Calculated properties

1. InAl5As3P3 [P3m1], -0.75% uniaxial strain along [11-20]: HSE06 hybrid DFT lattice parameter along the a axis 3.986 Å, cell length c 19.61 Å, mass density 3.510 g/cm³, mean NN distance 2.409 Å, shortest bond length from In to its first coordination sphere 2.540 Å, longest In–X distance (X = first-shell neighbor) 2.621 Å
2. monoclinic LiFeBr$_2$I$_2$ [C2], -0.75% (001) biaxial strain: HSE06 hybrid DFT lattice parameter along the a axis 9.063 Å, cell length b 11.12 Å, cell length c 6.392 Å, mass density 3.379 g/cm³, mean NN distance 2.454 Å, shortest bond length from I to its first coordination sphere 2.550 Å
3. monoclinic Zr$_2$S$_2$SeTe [Cm], 1 GPa: rev-vdW-DF2 lattice parameter along the a axis 13.73 Å, cell length b 3.718 Å, cell length c 6.449 Å, mass density 5.103 g/cm³, mean NN distance 2.625 Å, ⟨d⟩ from the Zr site to its 6 NNs 2.677 Å
4. trigonal tantalum molybdenum nitride Ta$_3$MoN$_2$ [P3m1]: r2SCAN meta-GGA lattice parameter along the a axis 3.069 Å, cell length c 9.628 Å, mass density 14.10 g/cm³, mean NN distance 2.157 Å
5. Sc2In4Te3S5 [Pm]: r2SCAN+D3(BJ) lattice parameter along the a axis 6.944 Å, cell length b 4.025 Å, cell length c 14.28 Å, mass density 4.685 g/cm³, mean NN distance 2.571 Å, cell angle beta (conventional cell) 104.0 degrees
6. monoclinic Au$_2$HgSiS$_3$Se [Cm]: DFT (PBEsol) (remark: doubtful) lattice parameter along the a axis 8.313 Å, cell length b 7.751 Å, cell length c 6.858 Å, ⟨d⟩ from the Au site to its 4 NNs 2.640 Å
7. monoclinic RuAg$_2$O$_2$F$_4$ [C2/m], -2% (010) biaxial strain: r2SCAN meta-GGA lattice parameter along the a axis 9.641 Å, cell length b 5.833 Å, cell length c 5.329 Å, mass density 5.492 g/cm³, mean NN distance 1.925 Å, shortest bond length from F to its first coordination sphere 1.978 Å
8. SnS [P21/m], -1% biaxial strain in the (001) plane: r2SCAN+rVV10 lattice parameter along the a axis 4.211 Å, cell length b 3.976 Å, cell length c 6.015 Å, mass density 5.234 g/cm³, mean NN distance 2.621 Å, shortest bond length from Sn to its first coordination sphere 2.621 Å [observed: unstrained SnS (orthorhombic, Pnma): density 5.22 g/cm³ (298 K)]